Within r2SCAN, La3CuSn3 (C2/m) is found to have a lanthanum 5d occupation number per atom of 2.2, a La 5d-band center vs. E_F (occupied states) of -1.77 eV, a lanthanum 4f occupation number per atom of 0.1, a La 4f-band center vs. E_F (occupied states) of -1.43 eV, a copper 3d occupation number per atom of 9.7 and a Cu 3d-band center vs. E_F (occupied states) of -3.05 eV.
Ca10VO4(PO4)5F2 (Pm) was studied in r2SCAN, where its electron effective mass m_n* (density of states) equals 26 m_0, its effective DOS N_c (T = 300 K) equals 3.3e+21 per cm³, its CB1–CB2 separation equals 0.02 eV, its hole effective mass m_p* equals 21 m_0, its valence band DOS mass equals 13 m_0 and its effective density of states in the valence band at 300 K equals 1.1e+21 per cm³.